Simulation summary

crystal; symmetry; system; measured; method; result
ClISi; P21/m, monoclinic; -; -; the Bethe-Salpeter equation (on r2SCAN's bands); "lowest singlet exciton binding energy from the Bethe–Salpeter equation 0.752 eV; energy offset ΔE of the lowest optically bright exciton from the lowest singlet state 0.000 meV; total oscillator strength of the first bright excitonic transition 0.51 per nm³; lowest bright exciton oscillator strength for optimally polarised light 1.5 per nm³; ΔEST 102.7 meV"
WOBr4; I4; -; -; r2SCAN+rVV10 with independent particles and r2SCAN+rVV10's gap; "electronic contribution to the relative permittivity at the independent-particle level 8.06; polarization anisotropy of the absorption onset 0.41 eV"
AsCaRb; P4/nmm, tetragonal; -; -; r²SCAN; calculated energy gap 1.85 eV
Al2Te5; C2/m; -; -; r2SCAN+rVV10; atomic volume 32.5 Å³ per atom
AgGaSe4Zn2; I-4, tetragonal; -; -; HSE06; calculated energy gap 1.58 eV
Be3Br4Po; P1, triclinic; -; -; r2SCAN+rVV10; "mode-averaged longitudinal polar-optical phonon energy 47 meV; static dielectric constant used in the polaron calculation 6.6"
AcF6Li2Rb; P4/mmm, tetragonal; -; -; r2SCAN, of the electrons alone, at long wavelengths; "refraction index 1.548; birefringence magnitude 0.036"
BrLaSe; P21/c, monoclinic; -; -; r2SCAN+rVV10; "r2SCAN BTE phonon thermal conductivity κph in the direction of poorest heat conduction at 300 K 0.89 W/(m K); off-diagonal share of the phonon thermal conductivity at 300 K (r2SCAN including dispersion interactions) 13 %; mean relative phonon linewidth at 300 K (dispersion-corrected r2SCAN) 2.5 %; r2SCAN Boltzmann-transport lattice thermal conductivity anisotropy (highest/lowest direction) at 300 K 1.71; phonon mean free path at which the normalized cumulative κL reaches 0.5 (BTE with r2SCAN, T = 300 K) 5.7 nm; r2SCAN-BTE orientationally averaged lattice thermal conductivity at 300 K in the isotopically pure limit 1.22 W/(m K)"
caesium cadmium nitrite; R3, rhombohedral; -; -; at 0 K, r2SCAN; "largest clamped electro-optic coefficient 2.88 pm/V; highest clamped EO figure of merit n³r 13.9 pm/V; best-direction ratio of clamped n³r to the dielectric constant along the field 2.48 pm/V"
table salt; F-43m, cubic; -; "NaCl (Fm-3m): cohesive energy 3.34 eV per atom; NaCl (halite, Fm-3m): density 2.165 g/cm³ (298 K)"; r²SCAN; "calculated density 1.65 g/cc; energy above the convex hull of competing phases 113 meV per atom; atomization energy per atom 3.17 eV atom⁻¹"
Hf3TiN2Cl4; Pm; -; -; r2SCAN+rVV10; net spin moment 0.00 μB per atom
Cd5Te4Cl2; C2/c; element: Cd; -; r²SCAN; mean Cd 3d5/2 core-level shift due to screening 0.98 eV
FISn; P3m1, trigonal; -; -; G0W0@r2SCAN (with r2SCAN's spin-orbit coupling added); "calculated Eg^dir (G0W0+SOC) 3.18 eV; calculated offset of the smallest direct gap above the band gap in G0W0 with SOC 0.33 eV"
rubidium germyl; R3m, rhombohedral; -; -; r²SCAN; E_form -0.17 eV atom⁻¹
Co4Pa3Sn4Th; I-42m, tetragonal; -; -; r²SCAN; ρ(300 K) for 8 nm × 8 nm wire from r2SCAN 212.9 uOhm cm
AlGeNaO4; I-4, tetragonal; -; -; r²SCAN; calculated energy gap 4.83 eV
HgS2Ta; Pbcm, orthorhombic; wavelength: 835, thickness: 10; -; r²SCAN; "minimum plasma frequency over polarization directions 0.94 eV; ratio of the second-largest to the largest principal plasma energy 0.52; width of the transparency window above the lowest plasmon 0.00 eV; reflectance R at λ = 835 nm 46 %; Q_LSP (−ε′/ε″) at 835 nm 0.44; color coordinate L* 55"
tungsten monoboride; Pnma, orthorhombic; -; "WB (phase not stated): density 16 g/cm³ (tetragonal); WB (tetragonal, I41/amd): cohesive energy 7.73 eV per atom (atomization energy from thermochemical data at 298 K)"; r²SCAN; "calculated density 15.57 g/cc; energy above the convex hull of competing phases 34 meV per atom; atomization energy per atom 7.42 eV atom⁻¹; Fermi-level density of states 0.41 per eV per atom"
tellurium(IV) oxide; P21/c, monoclinic; -; "TeO2 (P41212): refractive index 2.27 (at 633 nm); TeO2 (tellurite, Pbca): size of the birefringence 0.35 (single crystal, at 671 nm)"; r2SCAN, of the electrons alone, at long wavelengths; "birefringence magnitude 0.213; refraction index 2.192"
tritin octafluoride; C2/m, monoclinic; -; -; r²SCAN; E_form -2.55 eV atom⁻¹
Sr2Ge; Fm-3m; -; -; HSE06; calculated energy gap 0.74 eV
CuSiTh; P63/mmc, hexagonal; -; -; r2SCAN+rVV10; "calculated density 8.93 g/cc; energy above the convex hull of competing phases -53 meV per atom; atomization energy per atom 5.78 eV atom⁻¹; Fermi-level density of states 0.80 per eV per atom"
Y2IrIn8; P4/mmm; -; -; r²SCAN; "calculated density 8.27 g/cc; energy above the convex hull of competing phases -3 meV per atom; atomization energy per atom 3.64 eV atom⁻¹; Fermi-level density of states 0.36 per eV per atom"
H6Na2Pt; Fm-3m, cubic; -; -; r²SCAN; net spin moment 0.00 μB per atom